compound	system	functional	remark	¹⁷O quadrupolar coupling constant C_Q [MHz]
a-InGaZnO4 at a low density of 5.24 g/cm³	O atom (bonded to 1 In and 2 Zn; to 2 In and 2 Zn without the defect; 2.89 Å from the defect) at interstitial H (charge -1; as a hydroxyl; nearest metals Ga at 2.5 Å, In at 2.6 Å, Zn at 2.8 Å, In at 3.0 Å and In at 3.1 Å)	LAK on r2SCAN geometries	such values missed their lab check; a learned potential made the glass; metals trap two of the electrons, and in HSE06 such forms are almost never as stable as charge +1; the sign means little, as η is near 1	4.67
amorphous In2O3	O atom (bonded to 3 In at 2.06 to 2.18 Å), defect-free, quenched sample 3	LAK on r2SCAN geometries	such values missed their lab check; a learned potential made the glass	2.62